First-principles data

With r2SCAN, we obtain for Sr2ScOsO6 in P21/c a magnitude of the Sc quadrupole coupling constant of 1.53 MHz and a position of the highest-frequency peak in the scandium NQR spectrum of 0.321 MHz.

With r2SCAN, we obtain for AlNi$_2$La in R$\bar{3}$m a magnitude of the Ni quadrupole coupling constant of 22.8 MHz, a position of the highest-frequency peak in the nickel NQR spectrum of 11.4 MHz, an Al-site V$_{zz}$ of 4.10 ×10²¹ V/m², an electric field gradient asymmetry η at the aluminum nucleus of 0.00, a magnitude of the Al quadrupole coupling constant of 14.5 MHz and a position of the highest-frequency peak in the aluminum NQR spectrum of 4.36 MHz.

With r2SCAN+rVV10, we obtain for In$_2$SrBa$_2$Sb$_4$ in C2/m a magnitude of the Sr quadrupole coupling constant of 37.5 MHz, a position of the highest-frequency peak in the strontium NQR spectrum of 6.25 MHz, an In-site V$_{zz}$ of -7.05 ×10²¹ V/m², an electric field gradient asymmetry η at the indium nucleus of 0.73, a magnitude of the In quadrupole coupling constant of 132 MHz and a position of the highest-frequency peak in the indium NQR spectrum of 20.9 MHz.

With r2SCAN, we obtain for NiMoZr$_2$ in P4/mmm a magnitude of the Mo quadrupole coupling constant of 3.46 MHz, a position of the highest-frequency peak in the molybdenum NQR spectrum of 1.04 MHz, a Ni-site V$_{zz}$ of -3.20 ×10²¹ V/m², an electric field gradient asymmetry η at the nickel nucleus of 0.00, a magnitude of the Ni quadrupole coupling constant of 12.5 MHz and a position of the highest-frequency peak in the nickel NQR spectrum of 6.26 MHz.